## Lu2MgS4 (Fd-3m, #227)
DFT-PBEsol results
lattice constant a: 10.87 Å
density: 5.193 g/cm³
mean distance to the nearest neighbour: 2.519 Å
experiment: a = 10.95 Å (spinel)

## NbTi2N3 (I4/mmm, #139)
DFT-PBEsol results
density of states within about 0.2 eV of the Fermi level: 0.420 states/eV per atom

## 21R-SiC (R3m), +1.2% biaxial strain in the (0001) plane
GFN1-xTB (tight binding) results
hole mass (harmonic mean over directions): 0.744 m_e
experiment: unstrained SiC (6H, P63mc): hole mass = 1 m_e

## Li2Ge5 (P4/mbm, #127)
DFT-r2SCAN results
density: 5.415 g/cm³
mean distance to the nearest neighbour: 2.716 Å
lattice constant a: 9.112 Å
lattice constant c: 2.785 Å
mean distance from the Ge site to its 10 nearest neighbours: 2.782 Å

## BaSrZr2O6 (Amm2), +2.25% shear strain between [100] and [010]
DFT-PBE results
electron effective mass: 0.54 electron masses

## NbPb2ScO6 (Pmm2, #25)
AM05 results
remark: doubtful
hole mass (harmonic mean over directions): 0.605 m_e

## NbTaO4 (Pmmm, #47)
DFT-r2SCAN results
lattice constant a: 2.882 Å
lattice constant b: 7.002 Å
lattice constant c: 7.008 Å
density: 7.935 g/cm³
mean distance to the nearest neighbour: 2.005 Å
shortest distance from Nb to its first shell of neighbours: 1.998 Å

## CdBiO2Cl, sheet
WC results
electron affinity: 3.4 eV

## Lu2YLaO6 (P4/mmm, #123)
DFT (LDA) results
calculated band gap: 1.2 eV

## SnSi3CGe3 (Cm)
DFT-PBE results
lattice constant a: 12.74 Å
lattice constant b: 3.789 Å
lattice constant c: 6.787 Å
density: 4.456 g/cm³
mean distance to the nearest neighbour: 2.219 Å
β of the conventional cell: 100.0 °

## TiTe (F-43m, #216)
DFT-PBEsol results
largest spin moment on one atom: 1.589 μB
energy relative to the NiAs type structure: 621.1 meV/atom

## GaInO3 (Cm, #8), uniaxially strained by +2% along [010], zero transverse strain
DFT-PBE results
remark: doubtful: it includes the strain energy of another functional's geometry
energy relative to the unstrained cell: -8.291 meV/atom

## TiHf3SSe7, freestanding sheet, under an in-plane biaxial strain of +4%
DFT-PBE results
ionization energy: 6.0 eV

## cubic Cr2CuO4, (111) plane strained biaxially by -0.75%
DFT-PBE results
remark: doubtful
density of states within about 0.4 eV of the Fermi level: 0.512 states/eV per atom
spin polarisation near the Fermi level: 98.74 %

## Co3Ge2Se2 (R-3m)
DFT-PBE results
density of states within about 0.2 eV of the Fermi level: 0.649 states/eV per atom

## Sc2InN3 (P-3m1)
DFT-r2SCAN results
elastic constant C33: 402.4 GPa
elastic constant C44: 108.1 GPa
Poisson's ratio (Hill average): 0.237
longitudinal speed of sound in a polycrystal: 8.086 km/s
transverse speed of sound in a polycrystal: 4.749 km/s
elastic Debye temperature: 688.6 K